DFT results

| crystal | space group | case | theory | N(E) within ~0.4 eV of EF [states/eV per atom] |
|---|---|---|---|---|
| MgTi₃C | Pm-3m | Ag_Mg, substituted fraction x = 1/7 | HISS | 0.390 |
| PdGeTe | P2₁3 | - | OFR2 | 0.323 |
| Ba₃LaIn₄ | P4/mmm | - | WC | 0.782 |
| YZr₁₁ | P6/mmm | neutral Vac_Zr (next to 2 Y and 10 Zr), supercell of 36 atoms | LDA | 1.366 |